compound, theory, remark, "adsorption energy from the free atom, once it has entered or rearranged the surface [eV]"
lone Mo adatom on stepped Mg(0001) at the B step (triangular microfacet), r2SCAN+rVV10, "this method missed its lab check on metal adatoms; functionals disagree on its spin; one such structure, met by chance", -3.493